HSE06 + spin-orbit coupling gives electrons in Sr3Y2O6 [I4/mmm] a Seebeck coefficient at 600 K (doping 1e+18 per cm³) of -467 μV/K, a Seebeck coefficient at 600 K (doping 1e+19 per cm³) of -272 μV/K and a Seebeck coefficient at 600 K (doping 1e+20 per cm³) of -106 μV/K.